## Sr₂ZnN₂(001) [I4/mmm]/Si₃Ge(110) [P4̄m2] [diamond structure (100)]
r²SCAN+rVV10 results
shortest nearest-neighbour distance across the interface: 1.73 Å
interfacial dipole energy: -3.72 eV

## F-43m NbRuSb(100) on I-4 ZnIn2Te4(100)
r²SCAN+rVV10 results
interfacial work of separation: 1.24 J m⁻²
shortest nearest-neighbour distance across the interface: 2.73 Å
interfacial dipole energy: -1.16 eV

## B_Ge at the PdGe(001)/Ge(111) interface, 1.2 x 10^14 cm^-2
DFT (r2SCAN) results
remark: the Fermi level reaches a band edge; an idealized interface; this method failed its lab check
electron injection barrier at the contact: 0.35 eV
Schottky barrier height for holes: 0.00 eV

## NiSi(111) [Pnma]/InGaO₃(101̄0) [P6₃/mmc]
r²SCAN+rVV10 results
shortest nearest-neighbour distance across the interface: 1.68 Å
interfacial dipole energy: 0.35 eV

## amorphous HfSiO₄ with a crystalline PtRu overlayer
DFT (r2SCAN) results
remark: a learned potential made the glass; this method failed its lab check
metal gate effective work function: 5.333 eV

## CaAgP(0001) [P6̄2m] on top of Na₂O(111) [Fm3̄m]
r²SCAN+rVV10 with HSE06 band edges results
valence band offset (CaAgP relative to Na₂O): 2.70 eV
conduction band offset (CaAgP relative to Na₂O): -0.75 eV

## InP(110) [F4̄3m] on top of CuGaTe₂(110) [I4̄2d]
r²SCAN+rVV10 with dielectric-dependent hybrid r²SCAN band edges results
valence band offset (InP relative to CuGaTe₂): -0.81 eV

## amorphous Al₂O₃ with a crystalline Re₃Ru overlayer, with 4.5 O/nm² at the interface
r²SCAN with HSE06 band edges results
remark: a learned potential made the glass; doubtful
p-SBH: 3.485 eV

## amorphous HfSiO₄ with a Ga₃Hf overlayer
DFT (r2SCAN) results
remark: a learned potential made the glass
vacuum work function of the electrode cleaved from the insulator: 4.250 eV
W_sep (unrelaxed): 0.523 J m⁻²

## WC on GaN(10-10)
r²SCAN with HSE06 band edges results
remark: this method failed its lab check
n-SBH: 1.21 eV
p-SBH: 1.94 eV

## Al(111)/ScPO₄(100) (zircon structure) stack
r²SCAN+rVV10 results
remark: this method failed its lab check
interfacial work of separation: 0.53 J m⁻²
adhesion energy Wad (capped at twice the metal's surface energy): 0.53 J m⁻²
equilibrium contact angle: 119 °

## TiH₂(101) [I4/mmm]/NbAs(103) [I4₁md]
r²SCAN+rVV10 results
interfacial work of separation: 1.84 J m⁻²
shortest nearest-neighbour distance across the interface: 2.00 Å
work function of TiH₂ minus that of NbAs: -0.73 eV

## W(110) [Pm3̄n]/AuI(001) [P4₂/ncm] Schottky contact
r²SCAN+rVV10 with HSE06 band edges results
remark: this method failed a lab check: a barrier's change between two metals on one substrate
n-SBH: 1.99 eV
p-SBH: 0.11 eV

## Li/CdTe(001) interface
DFT (r2SCAN) results
interfacial energy: -3.09 J m⁻²

## ScAlN₂(100) [Pmc2₁]/Au(111) [Fm3̄m]
r²SCAN+rVV10 results
remark: this method missed its lab check
static dielectric constant κ of the film's parent bulk crystal perpendicular to the interface: 10.5
bulk electronic dielectric constant of the film material normal to the interface: 5.41

## SiO₂(001) [I4̄2d]/MoO₂(001) [P4₂/mnm]
r²SCAN+rVV10 results
remark: this method missed its lab check
static dielectric constant κ of the film's parent bulk crystal perpendicular to the interface: 4.02
bulk electronic dielectric constant of the film material normal to the interface: 2.21

## amorphous AlBO₃/GaN interface
dielectric-dependent PBE0 results
remark: a learned potential made the glass
calculated energy gap of the insulator: 8.482 eV

## Ge_Si at the NiSi(101)/Si(111) interface, 0.97 x 10^14 cm^-2
DFT (r2SCAN) results
remark: an idealized interface; this method failed its lab check
interfacial segregation energy (Si bulk reference): -0.03 eV
interfacial segregation energy relative to bulk NiSi: -0.47 eV
n-SBH shift relative to the undoped interface: 0.00 eV

## interface of CdSe with CdₓMg₁₋ₓSe (x = 0.5) on GaSb(001)
HSE06 + SOC results
conduction band offset (Cd₀.₅Mg₀.₅Se relative to CdSe): 0.573 eV
valence band offset (CdSe relative to Cd₀.₅Mg₀.₅Se): 0.331 eV
calculated bandgap of CdSe: 1.388 eV
calculated bandgap of Cd₀.₅Mg₀.₅Se: 2.291 eV

## I-42d CdSiAs2(101) on R-3m LiRhO2(10-14)
r²SCAN+rVV10 with HSE06 band edges results
valence band offset (CdSiAs₂ relative to LiRhO₂): 0.75 eV
conduction band offset (CdSiAs₂ relative to LiRhO₂): -1.18 eV

## interface of LaLuO₃ with BaZrO₃ on LaLuO₃(001)
a dielectric-dependent hybrid + SOC results
remark: this method failed a lab check: barrier for electrons
conduction band offset (BaZrO₃ relative to LaLuO₃): -1.932 eV

## Ca₅Au₃/Si(100) interface
DFT (r2SCAN) results
interfacial energy: 0.00 J m⁻²

## CdGeAs₂(101) [I4̄2d] on top of Cu₂HgSiTe₄(001) [I4̄2m]
r²SCAN+rVV10 with HSE06 band edges results
valence band offset (CdGeAs₂ relative to Cu₂HgSiTe₄): -0.18 eV
conduction band offset (CdGeAs₂ relative to Cu₂HgSiTe₄): -0.42 eV

## amorphous ZrO₂ with a crystalline HfMoN₂ overlayer, with 4.5 O/nm² at the interface
DFT (r2SCAN) results
remark: a learned potential made the glass; this method failed its lab check
metal gate effective work function: 4.627 eV